Calculated properties

## tetragonal O₄SnZr (I4̄m2)
DFT-r2SCAN results
electronic permittivity: 3.94
ionic permittivity: 7.07
refractive index: 1.99
birefringence: 0.010
reflectance below the gap: 0.109
electronic polarisability: 9.98 Å³ per formula unit

## trigonal F₆MgRh (P312)
DFT-r2SCAN results
mean phonon frequency (Mg): 308 cm-1
mean phonon frequency (Rh): 281 cm-1
mean phonon frequency (F): 316 cm-1

## monoclinic AsCdGeP (Cc), CB electrons
r²SCAN with spin–orbit coupling results
remark: The undoped crystal's own electrons and holes change the coefficient by 10 μV/K or more up to 10¹⁸ per cm³ at 900 K, and the second set's often at heavier doping and lower temperature too. Those values hang on the gap, and on giving electrons and holes the same relaxation time. r2SCAN usually makes a gap too narrow. HSE06 gives these bands a gap of 1.06 eV
Seebeck coefficient at 300 K (doping 1e+18 per cm³): -154 μV/K
Seebeck coefficient at 300 K (doping 1e+19 per cm³): -48 μV/K

## TiSe3 (P21/m)
HSE06 with spin–orbit coupling results
undoped conductivity over relaxation time (best conducting, 300 K): 0.0012 ×10¹⁸ per Ω m s
undoped conductivity over relaxation time (best conducting, 600 K): 0.30 ×10¹⁸ per Ω m s
undoped conductivity over relaxation time (best conducting, 900 K): 2.4 ×10¹⁸ per Ω m s
undoped conductivity over relaxation time (second, 300 K): 0.00026 ×10¹⁸ per Ω m s
undoped conductivity over relaxation time (second, 600 K): 0.070 ×10¹⁸ per Ω m s
undoped conductivity over relaxation time (second, 900 K): 0.63 ×10¹⁸ per Ω m s

## rhombohedral Al₃Mg₂S₈Ti (R3̄m)
DFT-r2SCAN results
vibrational free energy (50 K): 48 meV/atom
vibrational free energy (100 K): 46 meV/atom
vibrational free energy (200 K): 35 meV/atom
vibrational free energy (298 K): 15 meV/atom
vibrational free energy (600 K): -86 meV/atom
vibrational free energy (1000 K): -278 meV/atom

## cubic Ca₃Ir₄Si₄ (I4̄3m)
DFT-r2SCAN results
mean on site force constant (Ca): 78 N/m
mean on site force constant (Ir): 234 N/m
mean on site force constant (Si): 200 N/m

## LiYS2 (R-3m)
DFT-r2SCAN results
rms displacement at 298 K (Li, c): 0.170 Å
rms displacement at 298 K (Li, perpendicular to c): 0.208 Å
rms displacement at 298 K (Y, c): 0.104 Å
rms displacement at 298 K (Y, perpendicular to c): 0.079 Å
rms displacement at 298 K (S, c): 0.093 Å
rms displacement at 298 K (S, perpendicular to c): 0.090 Å

## monoclinic AgAuSe₄ (P2/c)
DFT-r2SCAN results
remark: without LO-TO splitting
highest zone-center phonon frequency: 245 cm⁻¹